{"formula": "monoclinic AlB3N2P2 (010) surface", "sg": "Cm, No. 8", "case": "7.6 Å thick layer", "xc": "HSE06@PBE", "conduction band minimum below the vacuum level [eV]": 3.7}
{"formula": "R8 Si (10-11) surface", "case": "slab thickness 19.8 Å, H-passivated", "xc": "GGA-PBEsol", "conduction band minimum below the vacuum level [eV]": 4.1}
{"formula": "MgCdZn2O4", "sg": "Cm", "case": "(010) surface, 5.0 Å film", "xc": "GGA-PBEsol", "conduction band minimum below the vacuum level [eV]": 4.2}
{"formula": "Na6SbBi", "sg": "P-6m2", "case": "(11-20) surface, 5.4 Å film", "xc": "GGA-PBEsol", "conduction band minimum below the vacuum level [eV]": 2.5}
{"formula": "antifluorite Li2O (111) surface", "case": "13.4 Å thick layer", "xc": "HSE06@PBE", "conduction band minimum below the vacuum level [eV]": 0.9}
{"formula": "triclinic MnSb2F12", "sg": "P-1, No. 2", "case": "free-standing 2D crystal, 2 ML", "xc": "HSE", "conduction band minimum below the vacuum level [eV]": 5.5}
{"formula": "orthorhombic PdSeS (010) surface", "sg": "Pca21, No. 29", "case": "5.9 Å thick layer", "xc": "r²SCAN", "conduction band minimum below the vacuum level [eV]": 4.6}
{"formula": "HfZr2Se6", "sg": "P-31m", "case": "sheet, 1 layer", "xc": "r2SCAN+rVV10", "conduction band minimum below the vacuum level [eV]": 5.1}
{"formula": "Sc2TaNbO8", "sg": "Cmmm", "case": "(010) surface, 10.4 Å film", "xc": "GGA-PBEsol", "conduction band minimum below the vacuum level [eV]": 5.1}
{"formula": "BiSbSeTe2", "sg": "P21/m", "case": "sheet, 2 layers", "xc": "GGA-PBE", "conduction band minimum below the vacuum level [eV]": 4.5}
{"formula": "orthorhombic SnSi3 (100) surface", "sg": "Pmma, No. 51", "case": "slab thickness 6.0 Å, H-passivated", "xc": "DFT-LDA", "conduction band minimum below the vacuum level [eV]": 3.7}
{"formula": "BaZnO2", "sg": "P3121", "case": "(10-10) surface, 6.8 Å film", "xc": "GGA-PBEsol", "conduction band minimum below the vacuum level [eV]": 2.3}
{"formula": "hexagonal MoSeTe", "sg": "P63mc, No. 186", "case": "free-standing 2D crystal, 3 ML", "xc": "LDA+SOC", "remark": "doubtful", "conduction band minimum below the vacuum level [eV]": 3.7}
{"formula": "3R-MoS2", "sg": "R3m", "case": "sheet, 3 layers", "observed": "MoS2 (P63/mmc): electron affinity 4 eV", "xc": "GGA-PBEsol", "remark": "doubtful", "conduction band minimum below the vacuum level [eV]": 4.4}
{"formula": "tetragonal Al3As2Sb (100) surface", "sg": "I-4m2, No. 119", "case": "8.3 Å thick layer", "xc": "HSE", "conduction band minimum below the vacuum level [eV]": 3.9}
{"formula": "rutile (TiO2)", "case": "(110) facet, 6.4 Å thick layer", "observed": "TiO2 (rutile, P42/mnm): electron affinity 4 eV", "xc": "PW91", "conduction band minimum below the vacuum level [eV]": 4.9}
{"formula": "trigonal GaAl2PAs2 (11-20) surface", "sg": "P3m1, No. 156", "case": "4.0 Å thick layer", "xc": "GGA-PBEsol", "conduction band minimum below the vacuum level [eV]": 3.8}
{"formula": "wurtzite CdS (11-20) surface", "case": "8.4 Å thick layer", "observed": "CdS (P63mc): electron affinity 4.5 eV", "xc": "DFT-LDA", "conduction band minimum below the vacuum level [eV]": 4.7}
{"formula": "scheelite-type PbWO4 (001) surface", "case": "8.7 Å thick layer", "xc": "DFT-LDA", "conduction band minimum below the vacuum level [eV]": 4.2}
{"formula": "trigonal AlB2P3 (11-20) surface", "sg": "P3m1, No. 156", "case": "8.5 Å thick layer", "xc": "r²SCAN", "conduction band minimum below the vacuum level [eV]": 4.7}
{"formula": "rhombohedral Ga2SeS", "sg": "R3m, No. 160", "case": "free-standing 2D crystal, 1-layer slab", "xc": "DFT-LDA", "remark": "doubtful", "conduction band minimum below the vacuum level [eV]": 3.7}
{"formula": "Li3As", "sg": "P6/mmm", "case": "(11-20) surface, 6.8 Å film", "xc": "HSE06@PBE", "conduction band minimum below the vacuum level [eV]": 3.2}
{"formula": "Tl2AlInSe4", "sg": "I-42m", "case": "(100) surface, 12.0 Å film", "xc": "r²SCAN", "conduction band minimum below the vacuum level [eV]": 4.9}
{"formula": "In2GaN3", "sg": "P3m1", "case": "(11-20) surface, 6.8 Å film", "xc": "GGA-PBEsol", "conduction band minimum below the vacuum level [eV]": 4.6}
{"formula": "Zn2STe", "sg": "R3m", "case": "(11-20) surface, 8.1 Å film", "xc": "PBE0@PBE", "conduction band minimum below the vacuum level [eV]": 2.9}
{"formula": "Hf3S4Se2", "sg": "Cm", "case": "sheet, 2 layers", "xc": "GGA-PBE", "conduction band minimum below the vacuum level [eV]": 5.2}
{"formula": "monoclinic SnPtS2Se2", "sg": "Pm, No. 6", "case": "free-standing 2D crystal, 2 ML", "xc": "GGA-PBEsol", "remark": "doubtful", "conduction band minimum below the vacuum level [eV]": 5.1}
{"formula": "rhombohedral Ga4AlP4As (11-20) surface", "sg": "R3m, No. 160", "case": "3.9 Å thick layer", "xc": "GGA-PBEsol", "conduction band minimum below the vacuum level [eV]": 3.8}
{"formula": "orthorhombic Na3Ag2F5 (010) surface", "sg": "Immm, No. 71", "case": "4.9 Å thick layer", "xc": "HSE06@PBE", "conduction band minimum below the vacuum level [eV]": 3.2}
{"formula": "jervisite (NaScSi2O6)", "case": "(001) facet, 5.1 Å thick layer", "xc": "GGA-PBEsol", "conduction band minimum below the vacuum level [eV]": 3.1}
{"formula": "Na3BiO4", "sg": "I-42m", "case": "(100) surface, 7.9 Å film", "xc": "r²SCAN", "conduction band minimum below the vacuum level [eV]": 5.0}
{"formula": "monoclinic YNbO4 (100) surface", "sg": "P21, No. 4", "case": "10.4 Å thick layer", "xc": "PBE0@PBE", "conduction band minimum below the vacuum level [eV]": 2.9}